DFT results

Ba3MgAg2 (space group P4/mmm), on the lattice of Ca3MgAg2 by DFT-r2SCAN -> calculated energy band gap 0.00 eV
Pt1 Se2 (space group R-3m), at 0.5 gigapascals by r2SCAN+D3(BJ) -> a 3.686 Å, cell parameter along the c axis 16.98 Å, calculated density 8.800 g/cm³, average nearest-neighbor distance 2.505 Å, shortest Se nearest-neighbour distance 2.505 Å, d_max from Se to its first coordination shell 2.505 Å; vs lab value: Pt1 Se2 (P-3m1) at ambient pressure: density = 9.53 g/cm³
W2SiP (space group P4mm) by PET-OMat-S (machine-learned potential) (remark: without LO-TO splitting) -> highest optical phonon frequency at Γ 371 1/cm
hcp Ag (space group P63/mmc) by DFT-r2SCAN -> density of states within about 0.4 eV of the Fermi energy 0.275 states/eV per atom, max. Γ phonon freq. (computed cell) 166.1 1/cm